Calculated properties

When BaSrPt8B2 (space group P6/mmm, No. 191) is calculated with r²SCAN, the ε2 at 0.5 eV excluding the intraband (Drude) term is 35, the ε2 at 0.75 eV excluding the intraband (Drude) term is 34, the ε2 at 1 eV excluding the intraband (Drude) term is 31, the ε2 at 1.25 eV excluding the intraband (Drude) term is 31, the ε2 at 1.5 eV excluding the intraband (Drude) term is 33 and the ε2 at 2 eV excluding the intraband (Drude) term is 21.
When Sr2Au15Sn2 (space group R-3m) is calculated with r²SCAN, the ε2 at 0.5 eV excluding the intraband (Drude) term is 97, the ε2 at 0.75 eV excluding the intraband (Drude) term is 53, the ε2 at 1 eV excluding the intraband (Drude) term is 41, the ε2 at 1.25 eV excluding the intraband (Drude) term is 33, the ε2 at 1.5 eV excluding the intraband (Drude) term is 21 and the ε2 at 2 eV excluding the intraband (Drude) term is 12.
We ran r²SCAN on Pd2PtTe2 (space group Ibam) and found that its ε2 at 3 eV excluding the intraband (Drude) term is 10 and its ε2 at 5 eV excluding the intraband (Drude) term is 6.3.
When Y2Pd4Al3 (space group Cmce, No. 64) is calculated with r²SCAN, the ε2 at 3 eV excluding the intraband (Drude) term is 10 and the ε2 at 5 eV excluding the intraband (Drude) term is 7.4.